First-principles data

Pd₂ThSi₂ [#139], +2.4% biaxial strain in the (001) plane, other dimensions held / AM05 / N(E) within ~0.2 eV of E_F: 0.448 states/eV per atom / total energy per atom referenced to zero strain: 20.02 meV per atom / ⟨σ_∥⟩ (tension positive): 7.225 GPa
BP [P-6m2], started as P-6m2 / PBE+D3(BJ) / calculated E_gap: 0.56 eV [lab value: BP (F-43m): band gap 2.1 eV]
PbBaPI [#25], on the lattice of BaPbAsI / PBE / mean nearest-neighbour distance: 3.029 angstrom / avg. NN distance at the P site (4 neighbors): 2.972 angstrom
Li2MnSiO4 [Fmm2], +1% biaxial strain in the (100) plane / PBE / largest atomic spin magnetic moment: 4.749 Bohr magnetons
ordered In₀.₅Al₀.₅Sb [#115] / PBE / D_calc: 4.868 g/cc / mean nearest-neighbour distance: 2.744 angstrom / lattice parameter a: 4.532 angstrom / length of lattice vector c: 6.400 angstrom / avg. NN distance at the In site (4 neighbors): 2.839 angstrom
TiSi₂O₆ [#21] / mBJ (remark: doubtful) / harmonic average of the effective mass of holes over crystal directions: 2.946 m_e
NbTa₂HfN₄ [#156], P3m1 order with 20% unlike pairs / MACE-MPA-0 (machine-learned potential) / atomic volume: 10.9 A^3/atom
ordered In₀.₅Ga₀.₅As [#156], -1.5% biaxial strain in the (0001) plane / r²SCANh / calculated E_gap: 0.34 eV [lab value: In0.5Ga0.5As (alloy, F-43m): band gap 0.72 eV (polycrystal, 300 K, direct, n = 5e16 to 2.5e18 cm-3, photoconductivity)]
ordered Hf₀.₅Zr₀.₅O₂ [#59], +6.75% shear strain between [100] and [001] / GW (G0W0@PBE) / calculated E_g^dir: 5.896 eV
SbOBr, two-dimensional structure / PBEsol / electron affinity (EA): 4.69 eV
Sn₂NiAu [#187], -3.6% biaxial strain in the (0001) plane / PBE / N(E) within ~0.2 eV of E_F: 0.386 states/eV per atom / total energy per atom referenced to zero strain: 23.81 meV per atom / ⟨σ_∥⟩ (tension positive): -4.904 GPa
MgLu2O4 [I4/mmm], at 4.5 GPa / MACE-MPA-0+D3(BJ) (machine-learned potential) / atomic volume: 10.9 A^3/atom